Computed values

At the HSE06@PBE level, the (0001) surface of hexagonal Na3Sb [P63/mmc] (4.8 Å film) shows a theoretical band gap E$_g$ of 1.10 eV. When Na3Sb (hexagonal, Na3As type, P63/mmc) is measured, the band gap is 1.1 eV (n-type). At the PET-OMat-S (machine-learned potential) level, Ga$_2$AlB$_2$P$_5$ [R3m] shows a volume per atom of 17.0 Å^3/atom. According to r²SCAN+D3(BJ), a 2D slab of TlGaSeTe [R3m] (1 layer) has a nearest-neighbor distance averaged over all atoms of 2.657 angstrom, an out-of-plane distance between the outermost atoms of 5.214 angstrom and an a of 4.085 angstrom. At the DFT-r2SCAN level, Al substituting for Zn in CsCl-type LaZn [Pm-3m] (1 in 16) shows a substitutional energy of -0.09 eV.